Within SevenNet-0 (machine-learned potential), a Pb dopant on an In site (Pb_In) in HfTi₂In in P4/mmm (1 in 8) is found to have a substitutional energy of 0.20 eV. Within HISS, a free-standing 2D crystal of LaPtI is found to have an electron affinity of 3.87 eV. Within MS-B86bl, HfZrSSe₃ in P3m1 is found to have a calculated largest energy gap near the Fermi level of 0.513 eV and a calculated energy gap between occupied and unoccupied states of 0.513 eV. The (110) facet of ordered PbSe₀.₅Te₀.₅ in P2/m (11.5 Å film) was studied in GGA-PBEsol, where its E_vac − E_VBM equals 4.67 eV.